First-principles data

r2SCAN gives a Zn atom (bonded to 4 O; 3.50 Å from the defect) at interstitial H (charge -1; as a hydroxyl; nearest metals Ga at 2.4 Å, Ga at 2.5 Å, Zn at 2.8 Å, Ga at 2.8 Å and Zn at 3.3 Å) in amorphous Ga-Zn oxide (Ga:Zn = 1:2) (remark: such values missed their lab check; a learned potential made the glass; it may ionize in a larger cell; metals trap two of the electrons, and in HSE06 such forms are almost never as stable as charge +1; includes a lasting rearrangement of the glass) a C_Q(⁶⁷Zn) of 37.8 MHz and an EFG asymmetry parameter η of 0.31.

HSE06 on r2SCAN geometries gives a Zn atom (bonded to 4 O at 1.95 to 1.98 Å) in Ga-Zn-O in the amorphous phase (Ga:Zn at. ratio 1:5) (melt-quench model no. 4, without defects) (remark: such values missed their lab check; a learned potential made the glass) a C_Q(⁶⁷Zn) of 14.6 MHz.

r2SCAN gives a Zn atom (bonded to 4 O; to 5 O without the defect; 3.79 Å from the defect) at interstitial H (charge -1; as a hydroxyl; nearest metals Zn at 2.5 Å, Zn at 2.5 Å, Zn at 2.5 Å, Zn at 2.6 Å and Zn at 3.1 Å) in amorphous In-Zn oxide (In:Zn = 1:5) (remark: such values missed their lab check; a learned potential made the glass; it may ionize in a larger cell; metals trap two of the electrons, and in HSE06 such forms are almost never as stable as charge +1) a C_Q(⁶⁷Zn) of -22.6 MHz and an EFG asymmetry parameter η of 0.36.

r2SCAN predicts that a Zn atom (bonded to 4 O; 3.74 Å from the defect) at an O vacancy holding two H (charge +2; as one H on metal and a hydroxyl; the missing O was bonded to 2 Ga and 1 Zn; nearest metals Zn at 1.7 Å, Ga at 1.8 Å, Ga at 3.0 Å, Ga at 3.1 Å and Ga at 3.6 Å) in Ga-Zn-O in the amorphous phase (Ga:Zn at. ratio 1:1) (remark: such values missed their lab check; a learned potential made the glass; includes a lasting rearrangement of the glass) has a C_Q(⁶⁷Zn) of 28.5 MHz and an EFG asymmetry parameter η of 0.43.

LAK on r2SCAN geometries predicts that a Zn atom (bonded to 4 O; 3.58 Å from the defect) at an O vacancy (charge +2; the missing O was bonded to 2 In and 2 Zn; nearest metals Zn at 2.1 Å, Zn at 2.5 Å, In at 2.5 Å, Zn at 2.9 Å and In at 2.9 Å) in In-Zn-O in the amorphous phase (In:Zn at. ratio 1:3) (remark: such values missed their lab check; a learned potential made the glass; includes a lasting rearrangement of the glass) has a C_Q(⁶⁷Zn) of 10.5 MHz.

LAK on r2SCAN geometries predicts that a Zn atom (bonded to 4 O; to 5 O without the defect; 3.59 Å from the defect) at an O vacancy (charge +2; the missing O was bonded to 2 In and 2 Zn; nearest metals In at 2.4 Å, In at 2.4 Å, Zn at 2.5 Å, Zn at 2.5 Å and Zn at 2.8 Å) in amorphous In-Zn oxide (In:Zn = 1:2) (remark: such values missed their lab check; a learned potential made the glass; includes a lasting rearrangement of the glass) has a C_Q(⁶⁷Zn) of 16.0 MHz.

HSE06 on r2SCAN geometries predicts that a Zn atom (bonded to 4 O at 1.98 to 2.09 Å) in amorphous In-Ga-Zn oxide (In:Ga:Zn = 2:1:3) (defect-free, quenched sample 7) (remark: such values missed their lab check; a learned potential made the glass) has a C_Q(⁶⁷Zn) of -18.3 MHz.